[rev-vdW-DF2] HI adsorbed on Ru(0001) precovered with 9.8 CO per nm², 1.02 nm² cell: nearest surface Ru distance from adsorbate I = 2.75 angstrom, d_I–H of the adsorbed species = 1.68 angstrom